## Sr2LiSiO4F (space group P2_1/m, No. 11)
r²SCAN results
vibrational frequency with the highest IR intensity: 985 1/cm
intensity of the strongest IR band: 794 km/mol
IR intensity summed over all modes: 4620 km/mol
highest polar LO phonon frequency: 1054 1/cm

## Fe2BP3O12 (space group P6_3/m, No. 176)
r²SCAN+U and HSE06 results
ε_∞: 3.09
vibrational part of the static dielectric constant: 4.62
index of refraction: 1.76
double refraction: 0.016
below-gap reflectance: 0.076
high-frequency polarizability α_∞: 20.4 Å³ per formula unit

## CsCl-type MgPd (space group Pm-3m)
r²SCAN results
pressure shift rate of the highest-frequency vibrational mode: 4.5 cm-1/GPa
mode Grüneisen parameter γ of the highest optical phonon: 1.91
lowest Grüneisen parameter among modes from 50 cm-1 upward: 1.91
bulk modulus: 104 GPa

## GaSrPO (space group P6_3mc, No. 186)
HSE06 results
ε_∞: 5.97
index of refraction: 2.44
double refraction: 0.486
below-gap reflectance: 0.176
high-frequency polarizability α_∞: 11.7 Å³ per formula unit

## Sr2ZnTe2F2 (space group P-4m2), holes
HSE06+SOC results
S (600 K, doping 1e+18 cm⁻³): 646 uV/K
S (600 K, doping 1e+19 cm⁻³): 449 uV/K
S (600 K, doping 1e+20 cm⁻³): 267 uV/K
S (600 K, doping 1e+21 cm⁻³): 135 uV/K

## double perovskite NbYSr2O6
r²SCAN results
lattice vibrational free energy at 50 K: 56 meV atom⁻¹
lattice vibrational free energy at 100 K: 54 meV atom⁻¹
lattice vibrational free energy at 200 K: 42 meV atom⁻¹
lattice vibrational free energy at 298 K: 22 meV atom⁻¹
lattice vibrational free energy at 600 K: -77 meV atom⁻¹
lattice vibrational free energy at 1000 K: -266 meV atom⁻¹

## Ag2HgSnSe3S (space group Cm), electrons
r²SCAN+SOC results
remark: The undoped crystal's own electrons and holes change the coefficient by 10 μV/K or more up to 10¹⁸ per cm³ at 600 K and up to 10¹⁹ at 900 K, and the second set's often at heavier doping and lower temperature too. Those values hang on the gap, and on giving electrons and holes the same relaxation time. r2SCAN usually makes a gap too narrow. HSE06 gives these bands a gap of 0.57 eV
largest ratio of power factor to scattering time at room temperature: 0.90 ×10¹⁰ W/(m K² s)
largest ratio of power factor to scattering time at 600 K: 2.7 ×10¹⁰ W/(m K² s)
largest ratio of power factor to scattering time at 900 K: 7.3 ×10¹⁰ W/(m K² s)

## Ca3SrF8 (space group Pm-3m, No. 221), at 600 kelvin
r²SCAN results
median mean free path Λ of thermal energy carriers: 6.8 nm
median heat-carrier speed: 3.1 km/s
median heat-carrier lifetime: 1.9 ps

## CuPrS2 (space group P2_1/c, No. 14)
HSE06 results
ε_∞: 7.57
index of refraction: 2.75
double refraction: 0.111
below-gap reflectance: 0.218
high-frequency polarizability α_∞: 13.3 Å³ per formula unit

## Na2Co(SeO4)2·2H2O (space group P-1, No. 2)
r²SCAN+U and HSE06 results
vibrational frequency with the highest IR intensity: 3407 1/cm
intensity of the strongest IR band: 4546 km/mol
IR intensity summed over all modes: 14580 km/mol
highest polar LO phonon frequency: 3471 1/cm

## W2LuLiO8 (space group P2/c, No. 13)
r²SCAN results
specific heat at constant volume at 298 K: 0.326 kJ/(kg K)

## double perovskite Ca3TeO6, at 600 kelvin
r²SCAN results
lattice thermal conductivity along the a axis within a single 100 nm grain: 1.7 W/m·K
intragrain lattice thermal conductivity along b for a grain size of 100 nm: 1.8 W/m·K
lattice thermal conductivity along the c axis within a single 100 nm grain: 1.7 W/m·K